Computed values

With r²SCAN, we obtain for Ti₂IrPt₅ in #55 a nearest neighbours (Ti–Pt) of 2.71 Å, a nearest neighbours (Ti–Ir) of 2.72 Å and a nearest neighbours (Pt–Pt) of 2.75 Å.
With r²SCAN, we obtain for K₂B₁₂F₁₂·2H₂O in #14 a nearest neighbours (H–O) of 0.97 Å, a nearest neighbours (B–F) of 1.38 Å and a nearest neighbours (K–F) of 2.62 Å.
With r²SCAN+rVV10, we obtain for Rb₆AuBr₅ in #12 a nearest neighbours (Rb–Br) of 3.41 Å and a nearest neighbours (Rb–Au) of 3.44 Å.
Calculations on SrIrPdGaSn in #129 with r²SCAN yield a nearest neighbours (Pd–Ga) of 2.54 Å, a nearest neighbours (Ir–Sn) of 2.63 Å and a nearest neighbours (Sr–Sn) of 3.38 Å.
With r²SCAN+U, we obtain for BaCu(CO₃)₂ in #2 a nearest neighbours (C–O) of 1.26 Å, a nearest neighbours (Cu–O) of 1.93 Å and a nearest neighbours (Ba–O) of 2.72 Å.
With r²SCAN, we obtain for Ba₄Zn₃ in #166 a nearest neighbours (Ba–Zn) of 3.45 Å.
With r²SCAN, we obtain for Pt₂AuAl₄ in #12 a nearest neighbours (Pt–Al) of 2.49 Å and a nearest neighbours (Au–Al) of 2.70 Å.
Calculations on RhRuSe₄ in #14 with r²SCAN yield a nearest neighbours (Ru–Se) of 2.47 Å and a nearest neighbours (Rh–Se) of 2.51 Å.
Calculations on Ti₂Mn₃Co in #166 with r²SCAN yield a nearest neighbours (Mn–Co) of 2.42 Å and a nearest neighbours (Ti–Mn) of 2.82 Å.
With r²SCAN, we obtain for Sr₂Au₂Zn in #12 a nearest neighbours (Au–Zn) of 2.62 Å, a nearest neighbours (Sr–Au) of 3.24 Å and a nearest neighbours (Sr–Zn) of 3.25 Å.
Calculations on Na4LiIO6 in C2/m with r²SCAN yield a nearest neighbours (I–O) of 1.87 Å, a nearest neighbours (Li–O) of 2.08 Å and a nearest neighbours (Na–O) of 2.28 Å.
Calculations on RbFeTeO₆ in #149 with r²SCAN+U yield a nearest neighbours (Fe–O) of 1.87 Å, a nearest neighbours (Te–O) of 1.93 Å and a nearest neighbours (Rb–O) of 2.88 Å.
Calculations on CrAgAu₆ in #123 with r²SCAN yield a nearest neighbours (Au–Au) of 2.87 Å, a nearest neighbours (Cr–Au) of 2.87 Å and a nearest neighbours (Ag–Au) of 2.91 Å.
With r²SCAN, we obtain for CsNa₂CrH₆ in #58 a nearest neighbours (Cr–H) of 1.72 Å, a nearest neighbours (Na–H) of 2.16 Å and a nearest neighbours (Cs–H) of 3.22 Å.
With r²SCAN, we obtain for W₂FePt in #123 a nearest neighbours (Fe–Pt) of 2.67 Å and a nearest neighbours (W–W) of 2.67 Å.
With r²SCAN+rVV10, we obtain for Cs₂PbMgBr₆ in #225 a nearest neighbours (Mg–Br) of 2.65 Å, a nearest neighbours (Pb–Br) of 2.95 Å and a nearest neighbours (Cs–Br) of 3.97 Å.
With r²SCAN+rVV10, we obtain for La₄As₂N₂Se in #12 a nearest neighbours (La–N) of 2.26 Å, a nearest neighbours (As–As) of 2.47 Å and a nearest neighbours (La–Se) of 3.07 Å.
With r²SCAN, we obtain for perovskite-type RbNbO₃ in #38 a nearest neighbours (Nb–O) of 1.85 Å and a nearest neighbours (Rb–O) of 2.81 Å.
With r²SCAN, we obtain for TlLa₂SbO₇ in #74 a nearest neighbours (Sb–O) of 1.99 Å, a nearest neighbours (Tl–O) of 2.20 Å and a nearest neighbours (La–O) of 2.32 Å.
With r²SCAN, we obtain for ZrPd5Zn in P4/mmm a nearest neighbours (Pd–Zn) of 2.53 Å, a nearest neighbours (Pd–Pd) of 2.80 Å and a nearest neighbours (Zr–Pd) of 2.80 Å.
With r²SCAN+rVV10, we obtain for NiTa4S8 in P-3m1 a nearest neighbours (Ni–S) of 2.37 Å and a nearest neighbours (Ta–S) of 2.46 Å.
With r²SCAN+rVV10, we obtain for Sr₃Zn₂As₄ in #12 a nearest neighbours (As–As) of 2.47 Å, a nearest neighbours (Zn–As) of 2.56 Å and a nearest neighbours (Sr–As) of 3.07 Å.
With r²SCAN, we obtain for Zr₂MnOs₃ in #166 a nearest neighbours (Mn–Os) of 2.56 Å and a nearest neighbours (Zr–Os) of 3.00 Å.
Calculations on TlMn(SO₄)₂ in #2 with r²SCAN+U yield a nearest neighbours (S–O) of 1.46 Å, a nearest neighbours (Mn–O) of 1.93 Å and a nearest neighbours (Tl–O) of 2.95 Å.
With r²SCAN, we obtain for SrMg₂Ga in #129 a nearest neighbours (Mg–Ga) of 2.84 Å and a nearest neighbours (Sr–Ga) of 3.31 Å.
With r²SCAN, we obtain for Ta₂NiRu in #139 a nearest neighbours (Ta–Ni) of 2.72 Å and a nearest neighbours (Ta–Ru) of 2.72 Å.
Calculations on SrAuZnSn₂ in #119 with r²SCAN yield a nearest neighbours (Au–Sn) of 2.75 Å, a nearest neighbours (Zn–Sn) of 2.75 Å and a nearest neighbours (Sr–Sn) of 3.58 Å.
Calculations on KSc(SeO₃)₂ in #186 with r²SCAN yield a nearest neighbours (Se–O) of 1.70 Å, a nearest neighbours (Sc–O) of 2.08 Å and a nearest neighbours (K–O) of 2.97 Å.
With r²SCAN, we obtain for Au₂PdIn in #216 a nearest neighbours (Au–Au) of 2.83 Å, a nearest neighbours (Au–In) of 2.83 Å and a nearest neighbours (Au–Pd) of 2.83 Å.
With r²SCAN, we obtain for Mg₂In₈Sn in #123 a nearest neighbours (In–Sn) of 3.14 Å, a nearest neighbours (Mg–In) of 3.22 Å and a nearest neighbours (In–In) of 3.23 Å.
With r²SCAN+rVV10, we obtain for C₁₃H₁₆O₂ in #2 a nearest neighbours (C–H) of 1.09 Å, a nearest neighbours (C–C) of 1.34 Å and a nearest neighbours (C–O) of 1.41 Å.
Calculations on C₁₆H₁₃N₃O₂ in #2 with r²SCAN+rVV10 yield a nearest neighbours (C–H) of 1.08 Å, a nearest neighbours (O–N) of 1.23 Å, a nearest neighbours (C–N) of 1.28 Å and a nearest neighbours (C–C) of 1.39 Å.